{"compound": "nonpolar o-phase (Pbcn) HfO2 (100) film with 6 layers of metal ions and vacuum on both sides", "system": "planes indexed in a 4.9 × 5.7 × 5.2 Å lattice, strained by +1.5% along both in-plane axes, bare surfaces", "method": "r²SCAN+rVV10", "remark": "not checked against measurements", "effective coordination number in cation layer 1 from the surface, averaged over both faces": 4.6, "effective coordination number in cation layer 2 from the surface, averaged over both faces": 5.9, "effective coordination number in cation layer 3 from the surface, averaged over both faces": 5.9}
{"compound": "a free-standing (112) film of 6 cation layers cut from tetragonal (P42/nmc) Hf0.5Zr0.5O2", "system": "indexed on a 3.6 × 3.6 × 5.2 Å cell, Hf and Zr in alternate planes, bare", "method": "r²SCAN+rVV10", "remark": "not checked against measurements; the film left that phase as it relaxed, and what it became depends on the search", "effective coordination number in cation layer 1 from the surface, averaged over both faces": 5.3, "effective coordination number in cation layer 2 from the surface, averaged over both faces": 6.6, "effective coordination number in cation layer 3 from the surface, averaged over both faces": 6.9}
{"compound": "substrate-free ZrO2 film with a thickness of 12 cation layers, cut parallel to the (110) plane of the polar Pca21 crystal", "system": "bare slab, polar direction along c", "method": "r²SCAN+rVV10", "remark": "not checked against measurements", "effective coordination number in cation layer 1 from the surface, averaged over both faces": 5.2, "effective coordination number in cation layer 2 from the surface, averaged over both faces": 6.6, "effective coordination number in cation layer 3 from the surface, averaged over both faces": 6.8, "effective coordination number in cation layer 4 from the surface, averaged over both faces": 6.8, "effective coordination number in cation layer 5 from the surface, averaged over both faces": 6.8, "effective coordination number in cation layer 6 from the surface, averaged over both faces": 6.8}